Calculations on a single Co adatom on the Au(100) surface with r2SCAN+rVV10 yield a minimum adatom–Au distance at the TS of the lowest-barrier hop of 2.45 Å, a perpendicular height at the transition state for the most favourable hop, referenced to the clean surface's highest atom of 1.83 Å, a Bader charge at the transition state of the lowest-barrier hop of 0.47 e and an unsigned Hirshfeld spin moment of the adatom in the transition state for the easiest hop of 2.24 Bohr magnetons.